Calculated properties

According to PBEsol+DMFT, ε-triiron nitride has a largest lasting moment of a d shell in the paramagnet of 1.532 μB, a largest instantaneous moment of a d shell of 2.281 μB and a mass enhancement of the quasiparticles of 3.513.

According to GFN1-xTB (tight binding), fcc copper (+2% strain along the [110] axis, no transverse cell relaxation) has an energy relative to the unstrained cell of 1.883 meV/atom and a uniaxial stress, positive in tension of 1.988 GPa.